With r²SCAN+rVV10, we obtain for the PtSe2 monolayer/Pt (111) interface a unrelaxed work of separation of 1.487 J/m², a spacing of 2.296 Å, a work function of the contact of 5.826 eV and a change of vacuum level on adding the sheet of -0.699 eV.

Calculations on trigonal BaMg2As2 (10-11) on an orthorhombic ScAlO3 (001) substrate with r²SCAN+rVV10 yield a work of separation of 1.07 J/m², a shortest distance across of 1.97 Å and an interface dipole of -0.60 eV.